With CCSD(T)//ωB97X-D3(BJ), we obtain for the gas-phase ion-pair formation e⁻ + SiF2(NEt2) → SiF(NEt2)⁺ + F⁻ + e⁻ (remark: not checked against measurements) a thermochemical threshold at 0 K of 9.77 eV.
With r2SCAN meta-GGA, we obtain for an O atom (neighbours Ga at 1.83 Å (which has 4 O), Zn at 2.03 Å (4 O), Zn at 2.03 Å (4 O), Zn at 2.22 Å (3 O); 2.85 Å from the defect) at interstitial H (charge -1; as H on metal; nearest metals Zn at 1.6 Å, Zn at 2.6 Å, Ga at 2.7 Å, Zn at 3.1 Å and In at 3.1 Å) in InGaZnO4 in a low-density amorphous state at 5.24 g/cm³ (remark: not checked against measurements; a learned potential made the glass; usually not the lowest form at this charge; without the cell's charged background, about 0.2 eV higher per unit of positive charge; with the core hole its sign may differ) an O 1s BE shift (initial state only) vs. mean O BE of the defect-free film of 0.27 eV and an O 1s binding energy shift without final-state effects, relative to the same atom in the absence of the defect of -0.32 eV.
With r2SCAN meta-GGA, we obtain for an O atom (bonded to 4 Zn; 3.30 Å from the defect) at an O vacancy holding one H (charge -1; as H on metal; the missing O was bonded to 1 Ga and 3 Zn; nearest metals Ga at 1.8 Å, Zn at 1.9 Å, Zn at 2.2 Å, Zn at 2.6 Å and Zn at 3.3 Å) in amorphous oxide with a metal composition of In:Ga:Zn = 1:3:6 (remark: not checked against measurements; a learned potential made the glass; metals trap two of the electrons, and in HSE06 such forms are almost never as stable as charge +1; without the cell's charged background, about 0.2 eV higher per unit of positive charge; with the core hole its sign may differ) an O 1s BE shift (initial state only) vs. mean O BE of the defect-free film of 0.28 eV and an O 1s binding energy shift without final-state effects, relative to the same atom in the absence of the defect of 0.11 eV.
Calculations on the Gd_{Hf} defect in ordered Hf0.5Zr0.5O2 (space group Cmmm, #65) with r²SCAN with HSE06 band edges + a polaron self-interaction correction (remark: this method missed its lab check on levels) yield a ZPL energy for electron capture by the 0 charge state of 4.71 eV, a lattice reorganization energy λ (e⁻ capture, initial q = 0) of 1.28 eV, an average phonon energy for electron capture in charge state 0 of 49 meV, a lower-bound Huang-Rhys factor for capture of an electron by the defect with charge 0 of 26.2, a classical energy barrier to non-radiative electron capture by the defect in charge state 0 of 2.30 eV and a photoluminescence linewidth at 300 K for recombination of a conduction-band electron with the defect in charge state 0 of 0.69 eV.